Calculated properties

1. SrLaAgS3 (C2/m, monoclinic): DD-RSH-CAM+SOC calculated energy gap 2.37 eV
2. scandia (Sc2O3) (P63/mmc, hexagonal): DFT-HSE06 calculated energy gap 4.73 eV; vs expt.: Sc2O3 (Ia-3): band gap = 6.0 eV (approximate)